Simulation summary

DFT (r2SCAN) run on LiYSiO₄ in No. 14 finished: V/N = 11.8 A^3/atom